Compound  Symmetry  System  Method  Remark  Result
SnS2  P-3m1  1T polytype, in tension along [2-1-10], other stresses relaxed  optB88-vdW  the same calculation in r2SCAN+rVV10 missed its lab check; in r2SCAN+rVV10 an instability sets in before the peak  ideal tensile strength (ITS, first local maximum in true stress) 10.3 GPa
CCCHC(C)O on Rh(100)  -  -  RPBE//rev-vdW-DF2  the same calculation in rev-vdW-DF2 missed its lab check  formation energy (gas-phase references: CH₄, H₂O, H₂) 8.03 eV
HfO₂/SiO₂ on (001) Si₀.₅Ge₀.₅ coherently strained to silicon  -  O atom (bonded to 2 Si at 1.60 Å with an angle of 157°; 3.0 Å into the amorphous SiO2 from the SiO2/HfO2 interface nearest the channel's upper face) in a stack  HSE06  one small model of the interface; the alloy is an ordered stand-in  ground-state intrinsic atomic orbital charge q_IAO of O -0.92 e
N₂H₄(ads) → NH₂NH(ads) + H(ads) on Ru(10-15) with 1.2 nm⁻² of preadsorbed 2,3-dimethylbutadiene  -  1.69 nm² cell, dmbd: 2,3-dimethylbutadiene  harmonic transition-state theory on optB88-vdW//rev-vdW-DF2  the same calculation in rev-vdW-DF2 missed its lab check on clean surfaces' barriers  decadic logarithm of the forward rate coefficient in s⁻¹ at 200 °C 8.3; decadic logarithm of the forward rate coefficient in s⁻¹ at 300 °C 9.2; decadic logarithm of the forward rate coefficient in s⁻¹ at 400 °C 9.8; log₁₀(k_−1/s⁻¹), reverse step, per site with θ = 1 for each reacting adsorbate, T = 300 °C 3.9
Co  P6₃/mmc  in shear on (11-20) along [0001], other stresses relaxed  PBEsol  past the first instability in PBEsol  relative change in shear-plane spacing at 12.2% shear strain -0.9 %; relative change in shear-plane spacing at 14% shear strain -1.2 %; relative change in shear-plane spacing at 15.5% shear strain -1.5 %; relative change in shear-plane spacing at 17.5% shear strain -2.0 %; relative change in shear-plane spacing at 21% shear strain -3.5 %
Si(111):Cl with one Cl per top Si  -  etch step (*Si)2SiCl2 → the surface without it + SiCl2(g) (SiCl2 leaving; once the site has reacted with 1 Cl2), 1.15 nm² cell  HSE06-D3(BJ)//r2SCAN+rVV10  r2SCAN+rVV10 missed its lab check on barriers; a structure isn't fully relaxed; an adsorbed atom starts beneath the surface; includes the strain of a crowded layer; its electronic state is in doubt; other bonds change too  activation energy of the reverse reaction, measured from the adsorbed products 0.63 eV
ordered Hf₀.₅Zr₀.₅O₂  P-1  Cd_Hf, an ordered alloy  HSE06  this charge state isn't settled  shortest Cd–O separation, defect charge -2 2.17 Å; displacement of Cd from the lattice site in charge state -2 0.08 Å
Zn at the coincidence interface of Ru(0001) with TiN(001)  -  substituting on the most open Ru site, one solute atom per 1.01 nm², matched at 16:11 surface cells, rotated by 4.3°, TiN strained by 3.1% and -0.2%  r2SCAN  not checked against measurements; an idealized interface, with no sites tried inside the TiN  impurity segregation energy with respect to the substitutional position in bulk Ru (negative = attractive) -0.44 eV